First-principles data

BaPt4Al (F-43m)
functional: GGA-PBEsol
remark: without LO-TO splitting
highest zone-center phonon: 218 cm⁻¹